DFT results

* Ga3B4N4P3 (R3m), at 4.5 GPa: DFT-LDA calculated energy gap 0.00 eV
* GeSb$_{2}$Te$_{4}$ (R3m, rhombohedral), -1.2% uniaxial strain along [11-20]: DFT-LDA calculated energy gap 0.18 eV
* Li$_{2}$YScTe$_{4}$ (Cmmm, orthorhombic): EV93 calculated energy gap 0.00 eV
* Ag$_{2}$CuAsSe$_{4}$ (Aem2, orthorhombic): hybrid DFT (HSE06) calculated energy gap 0.00 eV
* Li$_{4}$Sr$_{4}$Bi$_{3}$Sb (I4mm, tetragonal), +1.5% uniaxial strain along [100]: GW (G₀W₀@r2SCAN) calculated energy gap 1.49 eV
* CsRbCu$_{6}$Se$_{4}$ (Cm, monoclinic): hybrid DFT (HSE06) calculated energy gap 1.10 eV
* CBrN (Pmmn, orthorhombic): r2SCANh calculated energy gap 6.29 eV
* Ti3Ni2Si3Ge (Cm): DFT (r2SCAN) calculated energy gap 0.00 eV
* Ca$_{2}$ZnNSb (P2$_{1}$/m, monoclinic), +1% biaxial strain in the (100) plane: optB88-vdW calculated energy gap 0.37 eV
* MgMnSe$_{2}$ (P-4m2, tetragonal), -1% biaxial strain in the (001) plane: TASK calculated energy gap 2.77 eV
* Li$_{2}$Al$_{2}$SiS$_{6}$ (Cc, monoclinic), on the lattice of Li2Ga2SiS6: DFT (PBEsol) calculated energy gap 2.76 eV
* Hf$_{4}$NiGa (P4/mcc, tetragonal): DFT (r2SCAN) calculated energy gap 0.00 eV
* PuIr3B2 (P6/mmm), +0.8% biaxial strain in the (0001) plane: MGGAC calculated energy gap 0.00 eV
* Hg2MgSTe2 (I-4m2): hybrid DFT (HSE06) calculated energy gap 0.98 eV
* cotunnite (PbCl$_{2}$) (Pnma, orthorhombic): GLLB-SC calculated energy gap 6.29 eV [experimental value: band gap 4.88 eV (orthorhombic, 298 K)]
* Nb$_{2}$MoWS$_{6}$Se$_{2}$ (P1, triclinic): HSE06+D3(BJ) (remark: doubtful) calculated energy gap 0.31 eV
* PdSi (P6$_{3}$/mmc, hexagonal), at 3 GPa: hybrid DFT (HSE06) calculated energy gap 0.00 eV [experimental value: PdSi (B31, Pnma) at ambient pressure: band gap 0 eV (a metal, no gap)]
* Sn$_{2}$TiSe$_{3}$Te$_{3}$ (P3m1, trigonal): hybrid DFT (HSE06) calculated energy gap 0.00 eV
* D022 NbPd$_{3}$, +3% biaxial strain in the (110) plane: PBEsol+DMFT calculated energy gap 0.00 eV
* AgZn$_{5}$ (Cmmm, orthorhombic), -0.75% uniaxial strain along [010]: vdW-DF-cx calculated energy gap 0.00 eV
* Mg3ZnO4 (Cmmm): hybrid DFT (HSE06) calculated energy gap 5.29 eV
* NbSnPtTe$_{6}$ (R3, rhombohedral): BEEF-vdW calculated energy gap 0.00 eV
* TaCo$_{3}$ (Pmmn, orthorhombic): HISS calculated energy gap 0.00 eV
* InScAl$_{2}$N$_{4}$ (I-4m2, tetragonal), on the lattice of YScAl2N4: v2-sregTM calculated energy gap 1.90 eV
* CdHfSi$_{2}$O$_{7}$ (C2, monoclinic): M08-SO calculated energy gap 8.35 eV
* Al$_{3}$N$_{2}$As (Cmc2$_{1}$, orthorhombic), +2.25% biaxial strain in the (001) plane, other dimensions held: hybrid DFT (HSE06) calculated energy gap 2.55 eV
* ScZrFeGe$_{2}$ (C2/m, monoclinic): HSE03 calculated energy gap 0.00 eV
* Mg2Au3Ag4 (C2/m): hybrid DFT (HSE06) calculated energy gap 0.00 eV
* H-type La$_{2}$Si$_{2}$O$_{7}$ (P-1, triclinic), +1.5% uniaxial strain along [010], other dimensions held: hybrid DFT (HSE06) calculated energy gap 6.77 eV
* CoNi$_{2}$Pd (P4/mmm, tetragonal), +2% biaxial strain in the (001) plane: PBEsol+DMFT calculated energy gap 0.00 eV
* In$_{4}$CuO$_{7}$ (C2/m, monoclinic): LDA+U calculated energy gap 0.00 eV
* SeO$_{2}$ (Pmc2$_{1}$, orthorhombic), +0.75% biaxial strain in the (100) plane: rev-vdW-DF2 (remark: doubtful: it relaxed to a cell whose proportions differ from the given one's by over 8%) calculated energy gap 3.46 eV